Computed values

When RhPt5 (space group P4/mmm) is calculated with r2SCAN, the bulk modulus is 262 GPa.
When cubic Ba2LaAsO6 (space group Fm-3m) is calculated with r2SCAN, the bulk modulus is 140 GPa.
We ran r2SCAN on monoclinic Zr3Fe2Si4 (space group C2/m) and found that its bulk modulus is 146 GPa.
We ran r2SCAN+rVV10 on monoclinic Y4GeTe4 (space group C2/m) and found that its bulk modulus is 45 GPa.